With DFT (r2SCAN), we obtain for Pd2Si2Sr in I4/mmm, no. 139 a formation energy of -0.8 eV per atom.

With DFT (r2SCAN), we obtain for TaOs in Pmma a formation energy of -0.4 eV per atom.

With DFT (r2SCAN), we obtain for Ca2Ga2Se2S3 in P-3m1 a formation energy of -1.4 eV per atom.

Calculations on cubic perovskite BaNbO3 with DFT (r2SCAN) yield a formation energy of -3.1 eV per atom.

With DFT (r2SCAN), we obtain for HfFeAl in Amm2 a formation energy of -0.4 eV per atom.

With r2SCAN+rVV10, we obtain for Nb2TaTe8V in R3m, no. 160 a formation energy of -0.5 eV per atom.

With DFT (r2SCAN), we obtain for Al2Ti in I41/amd, no. 141 a formation energy of -0.5 eV per atom.

With r2SCAN+rVV10, we obtain for Ga3AlN4 in Pm a formation energy of -1.0 eV per atom.

Calculations on V-phase AlSc2Si2 with DFT (r2SCAN) yield a formation energy of -0.7 eV per atom.

With r2SCAN+rVV10, we obtain for GaSc4Te3 in Pm-3m, no. 221 a formation energy of -1.1 eV per atom.

With r2SCAN+rVV10, we obtain for BiSc4Te3 in I4/mmm, no. 139 a formation energy of -1.2 eV per atom.

Calculations on BiTaO4 in Pnna with DFT (r2SCAN) yield a formation energy of -2.4 eV per atom.